We ran r2SCAN meta-GGA on CoPdO<sub>3</sub> (R-3) and found that its lattice parameter a is 4.968 angstrom, its lattice parameter c is 13.86 angstrom, its ρ<sub>calc</sub> is 7.176 g/cm³ and its average distance from each atom to its closest neighbor is 1.926 angstrom. We ran r2SCAN meta-GGA on WPO<sub>4</sub> (Cmcm) (at 15 GPa) (remark: doubtful: the cells may be in different spin or electronic states, so their differences needn't come from the stated change) and found that its lattice parameter a is 5.678 angstrom, its b-axis lattice constant is 7.920 angstrom, its lattice parameter c is 5.281 angstrom, its ρ<sub>calc</sub> is 7.798 g/cm³ and its mean W-site bond distance (CN = 6) is 2.071 angstrom. We ran r2SCAN meta-GGA on BaCoGa<sub>6</sub> (P4/mmm) (at 15 GPa) and found that its lattice parameter a is 4.094 angstrom, its lattice parameter c is 7.875 angstrom, its ρ<sub>calc</sub> is 7.732 g/cm³, its average distance from each atom to its closest neighbor is 2.500 angstrom, its shortest Co–neighbor distance in the first coordination shell is 2.400 angstrom and its distance from Co to its farthest first-shell neighbor is 2.400 angstrom. When ilmenite-type zinc metastannate (R-3) is calculated with HSE06 hybrid DFT, the lattice parameter a is 5.301 angstrom, the lattice parameter c is 14.14 angstrom, the ρ<sub>calc</sub> is 6.720 g/cm³, the average distance from each atom to its closest neighbor is 2.036 angstrom, the shortest O–neighbor distance in the first coordination shell is 2.035 angstrom and the distance from O to its farthest first-shell neighbor is 2.308 angstrom. In the lab, it shows a = 5.284, c = 14.091 Å (ilmenite, powder X-ray diffraction).